Calculated properties

NbPtSi (Pnma)
functional: OFR2
calculated electronic band gap: 0.0 eV

Cu2GeS2Te (Imm2, no. 44), (1 0 0) surface, thickness t = 3.9 Å
functional: PET-OMat-S (machine-learned potential)
surface energy per unit area: 0.2 J/m²

AlGa2 (P4/mmm, no. 123), (0 0 1) surface, thickness t = 12.2 Å
functional: HSE06
remark: doubtful: the k-mesh, or the interpolation on it, may be too coarse
WF: 4.5 eV

SnNiPd (P2_1/m, no. 11), (0 1 0) surface, thickness t = 9.4 Å
functional: SG4
remark: doubtful: it includes the strain energy of another functional's geometry
surface energy per unit area: 1.6 J/m²

Pt5Co3 (P4/mmm, no. 123), (1 1 0) surface, thickness t = 9.5 Å
functional: HSE06
remark: doubtful: it includes the strain energy of another functional's geometry
surface energy per unit area: 1.9 J/m²

La12Y3Sc (P4/mmm), neutral Y-on-La antisite (site 5 of 5), 32-atom cell
functional: r²SCAN+SOC
density of electronic states g(E) within roughly 0.4 eV on either side of the Fermi level: 1.439 states/eV per atom

BaSi4O9 (P-6c2, no. 188), bismuth substituting for silicon (6-fold site), substitution level 1/8
functional: PBEsol
remark: doubtful: two programs disagree under PBEsol
ΔE_sub: 6.5 eV

Janus SnSSe (P3m1), sheet, 5 layers
functional: rev-vdW-DF2
remark: doubtful
EA: 6.3 eV